The 193Ir Mössbauer resonance in IrNb₃S₈ [C2/c, no. 15] was studied in r2SCAN+rVV10, where its isomeric shift of iridium referred to Ir metal equals -0.71 mm/s.
RbTl₂RuF₈ [P2/m, no. 10] was studied in DFT (r2SCAN), where its Bader partial charge averaged over Rb sites equals 0.92 e, its Bader partial charge averaged over Tl sites equals 0.89 e, its Bader partial charge averaged over Ru sites equals 2.50 e and its Bader partial charge averaged over F sites equals -0.65 e.
Within r2SCAN+U+rVV10 shifted to the HSE06 gap, CoFeBrCl₄ [C2/m, no. 12] is found to have a refractive index nb at 589 nm of 1.96, a real part of the refractive index at 589 nm with the electric field 4° off the a axis of 1.99 and a refractive index at 589 nm nearly normal to the ab plane of 2.15.
Within DFT (r2SCAN), PdCrO₄ [I4₁md, no. 109] is found to have a reflectance at 450 nm of 32 %, a reflectance at 550 nm of 28 %, a reflectance at 633 nm of 33 % and a reflectance at 650 nm of 34 %.
SrPt₂Al₃ [C2/m, no. 12] was studied in DFT (r2SCAN) (remark: metallic, and in good metals electrons carry most of the heat), where its ratio of bulk modulus to shear modulus equals 2.36, its longitudinal acoustic velocity equals 4.50 km/s, its shear-wave speed cs equals 2.34 km/s, its average acoustic velocity equals 2.62 km/s, its θD equals 292 K and its κ_min equals 0.71 W/(m·K).
Ta₂WSe₂S₄ [P3m1, no. 156] was studied in r2SCAN+rVV10, where its enthalpy of formation equals -1.00 eV atom⁻¹.
Ba3Np2O7 [I4/mmm] was studied in DFT (r2SCAN), where its magnetic moment per atom equals 0.00 Bohr magnetons per atom.
AgMnF₅ [P1̄, no. 2] was studied in hybrid DFT (HSE06), where its calculated VBM–CBM gap equals 0.00 eV.